Crystal; System; Functional; Remark; Transition level above valence band of amorphous InGaZnO4 (+3/+2) [eV]; Transition level above valence band of amorphous InGaZnO4 (+2/+1) [eV]
O-vacancy complex with 2 N in place of 2 neighboring O, near the interface between amorphous SiO₂ and the amorphous InGaZnO₄ beneath it; at a depth of 3.3 Å in amorphous InGaZnO₄ from interface 1; TASK; "one site in one model; a metastable level in HSE06; the glass itself may hold the carrier; includes a wider rearrangement of the stack; the same calculation in HSE06 missed its lab check"; 2.21; 0.54